Computed values

With DFT (PBEsol), we obtain for a Cd2ZnS3(10-10) slab (space group P6_3mc, #186) (3.5 Å film) a surface energy σ of 0.32 J/m2.

With optPBE-vdW, we obtain for an InSnBr3(10-10) slab (space group R-3, #148) (4.5 Å film) (remark: doubtful: it includes the strain energy of another functional's geometry) a surface energy σ of 0.15 J/m2.